Simulation summary

Formula & Space group & Case & Theory & Remark & Result \\
\hline
ordered Hf₀.₈₇₅Zr₀.₁₂₅O₂ & I-4m2, #119 & electron transport & HSE06 + SOC & - & thermopower at 600 K for a doping level of 1e+18 cm⁻³ -680 μV/K; thermopower at 600 K for a doping level of 1e+19 cm⁻³ -482 μV/K; thermopower at 600 K for a doping level of 1e+20 cm⁻³ -288 μV/K; thermopower at 600 K for a doping level of 1e+21 cm⁻³ -119 μV/K \\
MgHfWO₆ & P4₂nm, #102 & p-type conduction & r2SCAN + SOC & - & thermopower at 600 K for a doping level of 1e+18 cm⁻³ 676 μV/K; thermopower at 600 K for a doping level of 1e+19 cm⁻³ 478 μV/K; thermopower at 600 K for a doping level of 1e+20 cm⁻³ 282 μV/K; thermopower at 600 K for a doping level of 1e+21 cm⁻³ 110 μV/K \\
MgZnSnO₄ & Imma, #74 & p-type conduction & r2SCAN + SOC & - & thermopower at 600 K for a doping level of 1e+18 cm⁻³ 825 μV/K; thermopower at 600 K for a doping level of 1e+19 cm⁻³ 627 μV/K; thermopower at 600 K for a doping level of 1e+20 cm⁻³ 429 μV/K; thermopower at 600 K for a doping level of 1e+21 cm⁻³ 240 μV/K \\
antiperovskite Sc₃InC & - & p-type conduction & r2SCAN + SOC & The undoped crystal's own electrons and holes change the coefficient by 10 μV/K or more up to 10²⁰ per cm³ at 300 K, up to 10²⁰ at 600 K and up to 10²¹ at 900 K, and the second set's often at heavier doping and lower temperature too. Those values, of which some even have their sign reversed, hang on the overlap, and on giving electrons and holes the same relaxation time. r2SCAN can close a real gap. HSE06 gives these bands no gap & thermopower at 600 K for a doping level of 1e+18 cm⁻³ -25 μV/K; thermopower at 600 K for a doping level of 1e+19 cm⁻³ -23 μV/K; thermopower at 600 K for a doping level of 1e+20 cm⁻³ 3 μV/K; thermopower at 600 K for a doping level of 1e+21 cm⁻³ 90 μV/K \\
strontium hexaboride (SrB₆) & Pm-3m, #221 & electron transport & HSE06 + SOC & - & thermopower at 600 K for a doping level of 1e+18 cm⁻³ -242 μV/K; thermopower at 600 K for a doping level of 1e+19 cm⁻³ -306 μV/K; thermopower at 600 K for a doping level of 1e+20 cm⁻³ -135 μV/K \\
Li4P4O8N4H4·4H2O & P-1 & electrons & r2SCAN + SOC & - & thermopower at 600 K for a doping level of 1e+18 cm⁻³ -516 μV/K; thermopower at 600 K for a doping level of 1e+19 cm⁻³ -319 μV/K; thermopower at 600 K for a doping level of 1e+20 cm⁻³ -141 μV/K \\
Sn2TeSe6 & C2/m & electrons & r2SCAN + SOC & The undoped crystal's own electrons and holes change the coefficient by 10 μV/K or more up to 10¹⁹ per cm³ at 600 K and up to 10²⁰ at 900 K, and the second set's often at heavier doping and lower temperature too. Those values hang on the gap, and on giving electrons and holes the same relaxation time. r2SCAN usually makes a gap too narrow. HSE06 gives these bands a gap of 0.58 eV & thermopower at 600 K for a doping level of 1e+18 cm⁻³ -136 μV/K; thermopower at 600 K for a doping level of 1e+19 cm⁻³ -319 μV/K; thermopower at 600 K for a doping level of 1e+20 cm⁻³ -194 μV/K; thermopower at 600 K for a doping level of 1e+21 cm⁻³ -59 μV/K \\
BiInAl₂S₆ & C2/c, #15 & p-type conduction & HSE06 + SOC & - & thermopower at 600 K for a doping level of 1e+18 cm⁻³ 603 μV/K; thermopower at 600 K for a doping level of 1e+19 cm⁻³ 405 μV/K; thermopower at 600 K for a doping level of 1e+20 cm⁻³ 215 μV/K; thermopower at 600 K for a doping level of 1e+21 cm⁻³ 62 μV/K \\